Calculated properties

Compound	Space group	Case	Method	Result
monoclinic PtRuNa4Sb4	C2/m, no. 12	+2.25% strain along [010], no Poisson relaxation	GGA-PBE	near-Fermi-level density of states (DOS, window half-width ≈ 0.2 eV) 0.409 states/eV per atom; total energy per atom referenced to zero strain 1.898 meV atom⁻¹; uniaxial normal stress (compression negative) 1.199 GPa
cubic Laves phase V2Hf	-	-	LDA+SOC	near-Fermi-level density of states (DOS, window half-width ≈ 0.2 eV) 1.848 states/eV per atom